Mg2Ru2Sn in P4/mbm, (100) surface, 6.6 Å film
functional: SG4
work function φ: 3.80 eV

Na4LiSbO5 in Cm
functional: PBEsol
E_f: -1.64 eV/atom

Hf2Nb3C5 in #12, Zr_Nb defect (site 2 of 2), sublattice concentration 1/9
functional: PBEsol
ΔE_sub: -0.61 eV

CdZn5Te6 in #115, Ga_Zn defect (site 3 of 3), sublattice concentration 1/10
functional: r2SCAN
lattice parameter a: 4.403 Å
cell parameter along the c axis: 18.68 Å
average distance from the dopant site to its 4 nearest neighbors: 2.776 Å
per-atom volume change ΔV/V0: 1.781 %